Q: What does r2SCAN+rVV10 give for Sr(001) on La2SiO5(−101) (X1 oxyorthosilicate structure) (remark: this method failed its lab check)?
A: The work of separation is 0.76 J/m², the work of adhesion (at most twice the metal's surface energy) is 0.76 J/m² and the contact angle is 36 degrees.

Q: What does r2SCAN+rVV10 give for Cm ScAl3N4(010) [wurtzite (11-20)] on Immm CsS(011)?
A: The work of separation is 0.61 J/m², the shortest distance across is 2.62 Å and the interface dipole is 1.40 eV.